- α-cristobalite SiO2(101) slab bearing 4.9 single silanols (≡Si-OH) per square nanometer of surface, band of the symmetric Hf-C stretch of CH bonded to two C and Hf (mixed with the skeletal bend at Hf bonded to five C and three O; one mode per cell) at the reacting site after the step O-Hf(C5H5)(NMe2)(OH)* + H2O → O-Hf(C5H5)(OH)2* + HNMe2 (earlier: HfCp(NMe2)3 binds at O-H and loses NMe2 as HNMe2, then H2O replaces the grafted group's NMe2 with OH, releasing HNMe2), 1.6 nm² cell: DFT (PBEsol) (remark: not checked against measurements; the product may have lower forms; less sure, as it couples to atoms that were held; rough, from few k-points) in-plane IR intensity per cell (x + y) 22 km/mol
- a-InGaZnO4 (6.9 OH/nm²), band of the antisymmetric C-H stretch of CH3 bonded to C (6 modes per cell) at the reacting site before the step O-H* + O-SiH2(NHtBu)* → (O)2SiH2* + tBuNH2 (earlier: SiH2(NHtBu)2 binds at O-H and loses NHtBu as tBuNH2), 1.2 nm² cell: r2SCAN+rVV10 (remark: not checked against measurements; one small patch, and a learned potential made the glass) out-of-plane IR intensity per cell 40 km/mol
- hydroxylated (-111) surface of monoclinic HfO2 with 2.3 terminal OH/nm² and 2.3 bridging OH/nm², band of the Hf-O stretch of OH bonded to two Hf (mixed with the antisymmetric Hf-O stretch of O bonded to three Hf and Mo; one mode per cell) at the reacting site after the step O-H* + MoF6 → O-MoF5* + HF, 1.3 nm² cell: rev-vdW-DF2 (remark: not checked against measurements; other bonds also changed, which the equation doesn't show; the product may have lower forms; less sure, as it couples to atoms that were held) out-of-plane IR intensity per cell 0.0 km/mol
- β-Si3N4(0001) with NH2 and NH coverages of 6.0 and 6.0 nm⁻², band of the antisymmetric C-H stretch of CH2 bonded to C and Si (one mode per cell) at the reacting site after the step N-H* + Si(nPr)(OMe)3 → N-Si(nPr)(OMe)2* + MeOH, 1.5 nm² cell: DFT (PBEsol) (remark: not checked against measurements; the product may have lower forms) out-of-plane IR intensity per cell 4.6 km/mol
- clean Si(001)-2×1, band of the C-H stretch of CH bonded to three Si (one mode per cell) at the reacting site after the step AsH3(g) → AsH2* + H* (at the two atoms of one dimer (bare Si and bare C)), 2.4 nm² cell: DFT (PBEsol) (remark: not checked against measurements; the product may have lower forms; rough, from few k-points) in-plane IR intensity per cell (x + y) 9.5 km/mol
- hydroxylated α-Al2O3(0001) slab bearing 15.3 bridging OH per square nanometer of surface, band of the Al-O stretch of O bonded to two Al and Hf (mixed with the Hf-O stretch of O bonded to two Al and Hf; one mode per cell) at the reacting site before the step O-H* + O-Hf(OH)3* → (O)2Hf(OH)2* + H2O (earlier: HfCl4 binds at O-H and loses Cl as HCl, then H2O replaces the grafted group's Cl with OH, releasing HCl (three times)), 1.4 nm² cell: DFT (PBEsol) (remark: not checked against measurements) out-of-plane IR intensity per cell 68 km/mol
- fully passivated Ge(100)-2×1 with one SH on each dimer atom along one side of the row and one H on each along the other, band of the symmetric C-H stretch of CH3 bonded to N (6 modes per cell) at the reacting site after the step S-H* + Hf(NMe2)4 → S-Hf(NMe2)3* + HNMe2, 1.3 nm² cell: DFT (PBEsol) (remark: not checked against measurements; the product may have lower forms) out-of-plane IR intensity per cell 76 km/mol